Calculated properties

Calculations on a neutral calcium-site vacancy (7-fold site) in Ca₅Al₄ (C2/m, monoclinic) (36-atom cell) with SOGGA11 yield a D(E) averaged from about 0.4 eV below to about 0.4 eV above EF of 0.746 states/eV per atom.

With GGA-PBEsol, we obtain for the neutral strontium self-interstitial in SrAu₂ZnGa (I4̄m2, tetragonal) (25-atom cell) a D(E) averaged from about 0.4 eV below to about 0.4 eV above EF of 0.390 states/eV per atom.

With HISS, we obtain for a neutral rhodium-on-indium antisite in RhPt₅In₂ (Pbam, orthorhombic) (32-atom cell) a D(E) averaged from about 0.4 eV below to about 0.4 eV above EF of 0.609 states/eV per atom.

With DFT-LDA, we obtain for a bromine-for-sulfur substitution in YPd₃S₄ (Pm3̄n, cubic) (1 in 16) a D(E) averaged from about 0.4 eV below to about 0.4 eV above EF of 0.304 states/eV per atom.

Calculations on a neutral Nb-on-Rh antisite in Nb6RhAu (Pm-3) (32-atom cell) with r²SCAN+D3(BJ) yield a D(E) averaged from about 0.4 eV below to about 0.4 eV above EF of 0.874 states/eV per atom.

Calculations on a tin-for-ruthenium substitution (next to 8 Ru and 6 Si) in Ru₅Si₃ (Pbam, orthorhombic) (1 in 20) with r²SCAN yield a D(E) averaged from about 0.4 eV below to about 0.4 eV above EF of 0.557 states/eV per atom.

Calculations on TiV₃O₈ (C222, orthorhombic) with GGA-PBEsol yield a D(E) averaged from about 0.4 eV below to about 0.4 eV above EF of 0.553 states/eV per atom, a spin polarisation near the Fermi level of 87.46 % and a maximum local spin moment of 0.997 Bohr magnetons.

Calculations on ZrRuCoGa (F4̄3m, cubic) with HSE03 yield a D(E) averaged from about 0.4 eV below to about 0.4 eV above EF of 0.086 states/eV per atom.